Crystal	Symmetry	Method	Remark	E$_{form}$ [eV atom⁻¹]	experiment
GeO$_2$	C2/m	LDA	doubtful: it includes the strain energy of another functional's geometry	-2.0	GeO2 (phase not stated): formation enthalpy = -580 kJ/mol (298 K)
BeCdZn$_2$Se$_4$	Pmm2	LDA	doubtful: it includes the strain energy of another functional's geometry	-0.6	-